DFT results

With harmonic transition-state theory on r2SCAN+rVV10//rev-vdW-DF2, we obtain for Co(CH2CHCH2)(CO)3* → Co(CO)3* + CH2CHCH2* on the (100) face of CoSi, Co/Si-terminated, with 5.1 I nm⁻² preadsorbed (in-plane cell area 1.56 nm²) (remark: the same calculation in rev-vdW-DF2 missed its lab check on clean surfaces' barriers; the slab's lower magnetic state isn't used; may be too fast, as any rise to the separated fragments isn't counted) a log10 kf(200 °C) in s⁻¹ of 2.1, a log10 kf(300 °C) in s⁻¹ of 3.6 and a log10 kf(400 °C) in s⁻¹ of 4.6.

Calculations on the Mg_Ga–Fe_Ga center in beta-gallia (charge -1, spin 5/2, on the Ga site with 6 O at a mean 2.00 Å and the Ga site with 6 O at a mean 2.00 Å, about C1 symmetry, nucleus: O with 2 Ga at 1.84 to 1.97 Å, 1 Fe at 2.07 Å and 1 Mg at 2.14 Å, 2.07 Å from the atom with the most spin) with r2SCAN on HSE06 geometries yield an integrated spin magnetization in the atom's Voronoi volume of 0.096 electrons.

Calculations on Au_Zn in zinc monoselenide (total magnetization (μB): 2 for q = +1, 1 for q = 0) with r2SCAN (remark: such values missed their lab check) yield an effective mode energy in charge state +1, one-dimensional +1/0 configuration coordinate of 7 meV, a ΔE_rel at q = 0, initial geometry q = +1 of 0.12 eV, a Huang–Rhys S of the final charge state 0 after a vertical transition at the geometry of charge state +1 of 12, an effective mode energy in charge state 0, one-dimensional +1/0 configuration coordinate of 7 meV and a luminescence band width at 0 K for capture of an electron by the defect with charge +1 of 0.11 eV.

Calculations on the Pt_Si–Ga_Si center in elemental silicon (charge 0, spin 1/2, about Cs symmetry, nucleus: Si with 1 Pt at 2.33 Å and 3 Si at 2.35 to 2.39 Å, 2.33 Å from the atom with the most spin, mean of 2 alike) with HSE06 (remark: the isotropic part lacks core polarization) yield a ²⁹Si Fermi contact term of -19.2 MHz and an A_dip(²⁹Si) (A∥ = A_iso + 2A_dip) of -6.43 MHz.